Computed values

| Formula | Symmetry | Case | Theory | Remark | Result |
|---|---|---|---|---|---|
| amorphous InGaZnO4 (cooled at 3 K/ps) | - | O atom (neighbours Ga at 1.94 Å (which has 5 O), Ga at 1.99 Å (5 O), In at 2.24 Å (5 O), In at 2.30 Å (6 O); 1.74 Å from the defect) at an O vacancy (charge +2; the missing O was bonded to 3 Ga; nearest metals Ga at 1.7 Å, Ga at 2.1 Å, Ga at 2.7 Å, Ga at 2.7 Å and In at 3.3 Å) | HSE06 ΔSCF on r2SCAN geometries | not checked against measurements; a learned potential made the glass; includes a lasting rearrangement of the glass; without the cell's charged background, about 0.2 eV higher per unit of positive charge | ΔEB(O 1s) with respect to the pristine-film O average 0.05 eV |
| RuAl | Pm-3m | (111)-oriented surface, outer planes as cut: Al/Ru/Al/Ru at depths of 0.0/0.9/1.7/2.6 Å | rev-vdW-DF2 | not checked against measurements | surface formation energy (at mid-range chemical potentials) 2.5 J m⁻²; surface formation energy (Al-poor limit) 2.6 J m⁻²; surface formation energy (Al-rich limit) 2.4 J m⁻² |
| amorphous SiO2 with 4.1 OH/nm² | - | reaction O-H* + Ru(C6H6)(chd) → O-Ru(C6H6)(chd·H)* (Ru(C6H6)(chd) = (benzene)(1,3-cyclohexadiene)ruthenium) at a full inhibitor layer of (dimethylamino)trimethylsilane (bound by SiMe3(NMe2) + H* → SiC3H9* + C2H7N; 2.8 per nm²), less one molecule per cell,, supercell area of 1.45 nm² | HSE06-D3(BJ)//r2SCAN+rVV10 | not checked against measurements; one patch of a glass that a learned potential made; the slab has a lower form | E(adsorbed products) − E(separated reactants) 0.10 eV |
| the gas-phase dissociation Co(CO)(NO) → Co(CO) + NO | - | - | CCSD(T)//ωB97X-D3(BJ) | not checked against measurements; some of this molecule's thresholds have a large triples correction | bond dissociation energy at 0 K 2.07 eV |
| wurtzite-structure Al0.67Sc0.33N with 8.33% of its cation sites occupied by Y | - | (0001) film with εxx = εyy = +3% in the film plane, one Al28Sc16Y4N48 SQS supercell, all dipoles reversed together via the layered hexagonal structure | HSE06 on r2SCAN+rVV10 geometries | not checked against measurements | ferroelectric switching energy barrier 75.1 meV per formula unit |
| diamond cubic Si | Fd-3m | Ge on Si's site next to interstitial Si, charge +1, spin 1/2, about Cs symmetry, nucleus: Si with 4 Si at 2.35 to 2.37 Å, 4.47 Å from the atom with the most spin | r2SCAN on HSE06 geometries | this charge is never the stable one; the isotropic part lacks core polarization | isotropic hyperfine interaction with the ²⁹Si nucleus -61.6 MHz; ²⁹Si dipolar hyperfine coupling T (A∥ = a_iso + 2T) -2.14 MHz |
| wurtzite AlN | P63mc | Er on Al's site, neutral, 1e20 defects/cm³ | r2SCAN + T-matrix and Boltzmann transport | this method missed its lab check | average rate of phonon scattering by defects at 2 THz from bond-stiffness changes alone 0.60 ns⁻¹; average rate of phonon scattering by defects at 3 THz from bond-stiffness changes alone 3.8 ns⁻¹; average rate of phonon scattering by defects at 4 THz from bond-stiffness changes alone 18 ns⁻¹; average rate of phonon scattering by defects at 6 THz from bond-stiffness changes alone 180 ns⁻¹; average rate of phonon scattering by defects at 8 THz from bond-stiffness changes alone 81 ns⁻¹; average rate of phonon scattering by defects at 12 THz from bond-stiffness changes alone 25 ns⁻¹ |
| monoclinic (P21/c) ZrO2 with Sc on 3.12% of the cation sites and Cl on 1.56% of the anion sites | - | stress-free, one quasi-random Zr31ScO63Cl cell | r2SCAN+rVV10 | - | ρ 5.800 g/cm3; ω_eff of the polar phonons 343 cm⁻¹ |